[r²SCAN+rVV10 with HSE06 band edges] hexagonal AuSn(0001) on a cubic aluminum antimonide (111)B substrate (remark: this method failed a lab check: a barrier's change between two metals on one substrate): electron Schottky barrier = 0.81 eV, hole Schottky barrier = 0.75 eV
[r2SCAN meta-GGA] titanium aluminide/aluminum phosphide (001): interfacial energy per unit area (γ_int) = 0.59 J/m^2
[r²SCAN+rVV10] hexagonal Zr5Si3(0001) grown on hexagonal niobium gallium carbide (0001): work of separation (WoS) = 4.26 J/m^2, shortest interfacial contact distance = 2.68 Å, work function of Zr5Si3 minus that of Nb2GaC = -0.68 eV
[r²SCAN+rVV10 with HSE06 band edges] cubic boron nitride (110)/cubic cuprous oxide (110) heterointerface: VBM of BN relative to Cu2O = -1.54 eV, CBM of BN relative to Cu2O = 2.30 eV